First-principles data

At the DFT (PBE) level, Sc₂BeB₅ (space group R3̄m, rhombohedral) shows a density of 3.45 g/cm³, an energy above competing phases of 8 meV/atom, a cohesive energy of 6.03 eV/atom and a states at Fermi level of 0.19 per eV per atom. At the Slack's formula on r²SCAN+rVV10's elastic constants level, TlScZrS₆ (space group C2/m, monoclinic) shows a lattice thermal conductivity at 300 K by Slack's formula of 2.3 W/(m K). According to r²SCAN+rVV10, CsBa(CO₃)F (space group P6̄m2, hexagonal) has a volume of 19.4 Å³ per atom. According to r2SCAN meta-GGA, Sr₄MnO₅ (space group Pmmm, orthorhombic) (species: O2) has an energy given off on taking up O2 of 7.99 eV per molecule and a mass that the first step takes up as O2 of 1.6 %. According to r2SCAN meta-GGA, Gd₂SnS₅ (space group Pbam, orthorhombic) has a formation energy of -1.66 eV per atom. At the r2SCAN meta-GGA level, CuNi₂(HPO₄)₂(OH)₂ (space group P2₁/c, monoclinic) shows a density of 3.77 g/cm³, an energy above competing phases of 9 meV/atom and a cohesive energy of 4.62 eV/atom. At the HSE06 hybrid DFT level, Ag₃VS₄ (space group P4₂/n, tetragonal) shows a calculated band gap of 1.26 eV. According to r²SCAN, averaged at 300 K, LuScF6 (space group Fm-3m) has a mean hole mass of 10.98 mₑ.